Calculated properties

Compound & Case & Theory & Remark & Result \\
\hline
Ga in place of one Ni atom 0.2 Å below the Al/Ni-terminated NiAl(110) surface & Ga relaxes off the site & BEEF-vdW on rescaled rev-vdW-DF2 geometries & the same calculation in rev-vdW-DF2 missed its lab check on pure metals & substitution energy ΔE_sub (Ga source: GaH₃ gas minus 3/2 H₂, Ni sink: bulk ferromagnetic Ni) -1.05 eV; segregation energy ΔE_seg referenced to a like site 4.2 Å beneath the surface (negative values favour this site) -1.63 eV \\
CH₂CCHCCH* + O* → CHCCHCCH* + OH* step on the (321) surface of Mo & - & harmonic transition-state theory on r2SCAN+rVV10//rev-vdW-DF2 & the same calculation in rev-vdW-DF2 missed its lab check on barriers & log10 of the forward rate constant in s⁻¹ at 200 °C, per site at unit coverages 2.6; log10 of the forward rate constant in s⁻¹ at 300 °C, per site at unit coverages 4.3; log10 of the forward rate constant in s⁻¹ at 400 °C, per site at unit coverages 5.5; log10 k_b (s⁻¹ per site, unit coverages) at 300 °C 6.3 \\